First-principles data

crystal	system	method	remark	E_ads for reactive adsorption from the gas phase (negative if exothermic) [eV]
CF2 on clean Ru(10-10)	coverage 1.09 per nm², reacted: split into CF (on Ru) and F (on Ru), 1 C-F bond opened	r2SCAN+rVV10	this method missed its lab check; other products may be lower	-4.49